Simulation summary

[transition-state theory on r2SCAN+rVV10] dehydrated a-SiO2 (1.4 free OH nm⁻², strained and exposed Si), reaction MoCl5 → MoCl4* + Cl* at a full inhibitor layer of (dimethylamino)trimethylsilane (bound by SiMe3(NMe2) → SiC3H9* + C2H6N*; 0.7 per nm²), 1.45 nm² cell, gas at 10 Pa (remark: not checked against measurements; one patch of a glass that a learned potential made; the product can fall back, so it assumes a further step that takes 1 s; the slab has a lower form; with estimated vibrations): common logarithm of the net per-site reaction rate in s⁻¹ at 250 °C, competition from other reactions ignored = -2.9, common logarithm of the net per-site reaction rate in s⁻¹ at 400 °C, competition from other reactions ignored = -4.4, common logarithm of the net per-site reaction rate in s⁻¹ at 550 °C, competition from other reactions ignored = -6.0
[harmonic transition-state theory on RPBE//rev-vdW-DF2] reaction Al(C2H5)(Cp)* → Al(C2H5)* + (Cp)* on Al/Ni-terminated NiAl(110) (remark: no saddle was found on the path): lg(k_fwd/s⁻¹) at 200 °C = 8.1, lg(k_fwd/s⁻¹) at 300 °C = 9.0, lg(k_fwd/s⁻¹) at 400 °C = 9.6, log10 of the reverse reaction rate per site in s⁻¹ at unit coverages and 300 °C = 10.4
[PBE0-D3(BJ)/SMD//B3LYP-D4] the aqueous reaction SiF(OSiH3)3 + H3PO4 → SiF(OSiH3)2(OP(O)(OH)2) + SiH3(OH), undissociated molecules at 1 mol/L in pure water, no explicit solvent (remark: checked against only a few measurements): Gibbs free energy of reaction at 25 °C = 15.4 kJ/mol
[r2SCAN+rVV10//rev-vdW-DF2] HCN* → CN* + H* on Al/Rh-terminated RhAl(110) (remark: the same calculation in rev-vdW-DF2 missed its lab check): activation energy from the adsorbed reactant = 0.89 eV, apparent activation energy relative to the gas-phase reactant = -0.67 eV
[r2SCAN-D4//ωB97X-D3(BJ)] the gas-phase dissociation CoCl2(NCMe) → CoCl2 + MeCN, NCMe: acetonitrile (remark: not checked against measurements): bond dissociation energy (BDE) at 0 K = 0.92 eV
[B2GP-PLYP-D3(BJ)//ωB97X-D3(BJ)] the gas-phase dissociative ionization e⁻ + NbO2Br → NbO2 + Br⁺ + 2 e⁻ (remark: not checked against measurements): reaction threshold energy from thermochemistry at 0 K = 15.77 eV
[r2SCAN on r2SCAN+rVV10 geometries] O-covered Mo(110) (0.50 ML, threefold sites, 2×1), C atom (bonded to 2 H and 2 C; one of 2 alike) of intact adsorbed butanal, coverage 0.89 per nm²: Bader atomic charge q(C) in the electronic ground state = 0.06 e, Bader charge of C with the core hole (hole charge included) = -1.09 e, Bader electron gain ΔN of the adsorbate in response to core ionization (overestimates the transferred charge) = 0.37, initial-state ΔBE(C 1s) range across like atoms (max − min) = 0.08 eV
[rev-vdW-DF2] Ir(cyclo[C(CH2)CHCHCHCH])(cod) adsorbed on Ir(211), cod: 1,5-cyclooctadiene: net adsorbate charge (Bader partitioning of the electron density) = -0.11 e, ΔWF on adsorption, 1.82 nm² per adsorbate = -1.12 eV, wavenumber of the stiffest harmonic adsorbate mode = 3123 1/cm
[a collision-limit estimate on PBE0-D3(BJ)] the gas-phase reaction Si(OMe)3(iPr-amd) → Si(OMe)3 + iPr-amd, iPr-amd: N,N'-diisopropylacetamidinato (remark: not checked against measurements): log₁₀ of the upper-bound high-pressure-limit rate coefficient in s⁻¹ at 200 °C = -22.9, log₁₀ of the upper-bound high-pressure-limit rate coefficient in s⁻¹ at 300 °C = -15.1, log₁₀ of the upper-bound high-pressure-limit rate coefficient in s⁻¹ at 400 °C = -9.7
[ωB97M-V//ωB97X-D3(BJ)] S⁺ fragment ion production via e⁻ + MoO2S → MoO2 + S⁺ + 2e⁻ in the gas phase (remark: not checked against measurements): reaction threshold energy from thermochemistry at 0 K = 14.39 eV
[rev-vdW-DF2] antiparallel-stacked HfS2 bilayer in the AbC AcB configuration, sites lettered from the bottom, anions in capitals, doped by two symmetric gates, carriers at 300 K, atoms held fixed, steps are vacuum above minus below, each extrapolated to the plane midway between the outermost atoms (remark: the same calculation in r2SCAN+rVV10 missed its lab check): potential jump when doped with 3×10¹³ e⁻/cm² = 10.0 mV
[CCSD(T)//ωB97X-D3(BJ)] the gas-phase dissociation InH2Br → InHBr + H (remark: not checked against measurements): bond dissociation energy (BDE) at 0 K = 2.91 eV
[r2SCAN on r2SCAN+rVV10 geometries] free-standing (011) slab of polar orthorhombic (Pca21) ZrO2 with 8 cation layers, polar axis c, 1×2 cell, with 1 × (F⁻ added on the positive face and O replaced by F on the negative face) per 76 Å² cell (remark: not checked against measurements; it may have no barrier to the lower form; only metastable): ΔE_vac (P+ surface minus P− surface) = 0.19 eV
[r2SCAN on r2SCAN+rVV10 geometries] β-Si3N4(0001) with 6.0 NH2 and 6.0 NH per nm², C atom (in C4H8O; bonded to H, O and C, and to N of the surface) of reacted butanal (turned into C4H10NO (with NH2 from the slab, on Si)), coverage 0.67 per nm² (remark: other products may be lower): Bader atomic charge q(C) in the electronic ground state = 0.92 e, Bader charge of C with the core hole (hole charge included) = -0.20 e, Bader electron gain ΔN of the adsorbate in response to core ionization (overestimates the transferred charge) = 0.66
[RPBE//r2SCAN+rVV10] Si0.5Ge0.5(100)-(2×1) slab with every dimer atom bonded to a single Cl, etch step Cl2(g) → Cl (near the surface, with no covalent bond to it) + Cl (on a further Si), with none of the surface's bonds parted (the first reaction of Cl2 near the Si-Si back bond of (*Si)SiCl3; once the site has reacted with 2 Cl2), 1.22 nm² cell (remark: not checked against measurements; includes the strain of a crowded layer; one random arrangement of the alloy): adsorption energy E_ads prior to reaction, with negative values for exothermic adsorption = 0.14 eV, E(product) − E(separated reactants) = 1.70 eV
[transition-state theory on optB88-vdW//r2SCAN+rVV10] amorphous Al2O3 surface bearing 7.2 OH groups per nm², Mo(CO)6 adsorbed on a full inhibitor layer of benzotriazole (bound by benzotriazole + OH* → C6H4N3* + H2O; 3.6 per nm²), less one molecule per cell,, 1.11 nm² cell, gas at 10 Pa (remark: not checked against measurements; one patch of a glass that a learned potential made; the slab has a lower form; with estimated vibrations): log10 θeq of the intact molecule at 250 °C, neglecting reactions = -4.7